Task: estimate the DFT (r2SCAN) result for the η2-AlCu (001) surface.
Answer: surface energy 1.50 J/m2

Q: What does DFT (r2SCAN) give for the (10-1) surface of Bi3HfGeTa11O36 (P1)?
A: The surface energy is 0.79 J/m2.

Q: What does DFT (PBEsol) give for the Cu₂SrSi₂ (101) surface (I4/mmm)?
A: The surface energy is 1.23 J/m2.

Q: What does DFT (r2SCAN) give for the Sn₄Ni₅Zr₄ (310) surface (P4̄3m)?
A: The surface energy is 1.94 J/m2.

Q: What does r2SCAN+rVV10 give for the (302) surface of Ba3Ge2Se2 (Amm2)?
A: The surface energy is 0.44 J/m2.

Task: estimate the DFT (r2SCAN) result for the Ru₈Ag₈O₂₇ (011̄) surface (P1).
Answer: surface energy 0.66 J/m2

Task: estimate the DFT (r2SCAN) result for the Os₃FeNb₄Sb₄ (110) surface (P4̄3m) (non-spin-polarized) (remark: may be polar).
Answer: surface energy 2.07 J/m2

Q: What does DFT (r2SCAN) give for the nickel monoboride (112) surface (P4₂/nmc) (non-spin-polarized)?
A: The surface energy is 1.63 J/m2.

Q: What does DFT (r2SCAN) give for the Ni₆CoN (0001) surface (R3̄)?
A: The surface energy is 2.00 J/m2.

Task: estimate the DFT (r2SCAN) result for the AlCo₄Mn₃ (001) surface (I4/mmm).
Answer: surface energy 2.22 J/m2

Task: estimate the DFT (r2SCAN) result for the tetragonal lead titanium oxide (102) surface (P4mm).
Answer: surface energy 0.84 J/m2

Task: estimate the r2SCAN+rVV10 result for the PaSr₂N₃ (101̄) surface (C2/m).
Answer: surface energy 0.90 J/m2

Q: What does r2SCAN+rVV10 give for the Zn₆As₃Br₂Cl (016) surface (I2₁2₁2₁)?
A: The surface energy is 0.53 J/m2.

Q: What does r2SCAN+rVV10 give for the Be₄As₂O (0001) surface (R3̄)?
A: The surface energy is 0.53 J/m2.

Q: What does r2SCAN+rVV10 give for the (120) surface of SrWO4 (P21/c)?
A: The surface energy is 0.60 J/m2.

Q: What does DFT (r2SCAN) give for the AlSF (101) surface (P4₂/mmc)?
A: The surface energy is 0.78 J/m2.

Q: What does DFT (r2SCAN) give for the Th₂O₂S (101̄4) surface (P3̄m1)?
A: The surface energy is 0.91 J/m2.

Task: estimate the DFT (r2SCAN) result for the SnNi₂Co₂Mn₂Ge (001) surface (Amm2).
Answer: surface energy 1.43 J/m2

Task: estimate the r2SCAN+rVV10 result for the CdMg₃Te₄ (110) surface (P4̄3m).
Answer: surface energy 0.45 J/m2

Task: estimate the r2SCAN+rVV10 result for the AlMgTe₂I (102) surface (I4̄2d) (remark: perhaps lowered by a distortion).
Answer: surface energy 0.49 J/m2

Task: estimate the DFT (r2SCAN) result for the Al₄Fe₉Ti₃ (110) surface (P4/mmm).
Answer: surface energy 2.02 J/m2

Q: What does DFT (r2SCAN) give for the V₂PaSi₂C (110) surface (I4/mmm)?
A: The surface energy is 1.53 J/m2.

Q: What does DFT (r2SCAN) give for the Al₃Cd₂Ag₄ (0001) surface (P6₃/mmc)?
A: The surface energy is 0.48 J/m2.

Task: estimate the DFT (r2SCAN) result for the Ni₂₂Y₇ (111) surface (Fm3̄m).
Answer: surface energy 1.89 J/m2

Task: estimate the DFT (r2SCAN) result for the Dy₁₅SbO₂₄ (112̄0) surface (R3).
Answer: surface energy 1.14 J/m2

Q: What does DFT (r2SCAN) give for the (110) surface of TiTa2Co2CuInSn2 (Imm2) (no spin)?
A: The surface energy is 2.13 J/m2.

Q: What does DFT (r2SCAN) give for the (11-20) surface of Mg3In28CrN32 (P3m1) (no spin)?
A: The surface energy is 1.59 J/m2.

Q: What does r2SCAN+rVV10 give for the InPb₅Cs₆Br₁₈ (011̄) surface (P1̄) (remark: perhaps lowered by a distortion)?
A: The surface energy is 0.25 J/m2.

Q: What does DFT (r2SCAN) give for the Ga₂BeIr₃ (001) surface (P4mm)?
A: The surface energy is 1.78 J/m2.

Q: What does DFT (r2SCAN) give for the Sn₇Ir₂Ru (111) surface (I4/mmm)?
A: The surface energy is 0.91 J/m2.

Task: estimate the DFT (r2SCAN) result for the Pt₇IrMo (011) surface (Fmm2).
Answer: surface energy 2.23 J/m2

Task: estimate the r2SCAN+rVV10 result for the (11-2) surface of PtRuP8F24 (C2) (remark: perhaps lowered by a distortion).
Answer: surface energy 0.10 J/m2